Simulation summary

| Formula | Case | Theory | Remark | Result |
|---|---|---|---|---|
| pristine Ru(0001) | reaction [C2H5S]* + Ru(EtCp)2 → EtCp* + [C2H5S]Ru(EtCp) (Ru(EtCp)2 = bis(ethylcyclopentadienyl)ruthenium) at a full inhibitor layer of diethyl sulfide (bound by Et2S → C2H5S* + C2H5*; 2.5 per nm²), 1.57 nm² cell | optB88-vdW//r2SCAN+rVV10 | not checked against measurements | E(adsorbed products) − E(separated reactants) 0.89 eV; reaction energy including product desorption, relative to the separated reactants 2.35 eV |
| dissociation of adsorbed NH2N into adsorbed NHN and H on Mo(110) | - | optB88-vdW//rev-vdW-DF2 | not checked against measurements | energy of reaction with all species adsorbed separately -0.61 eV |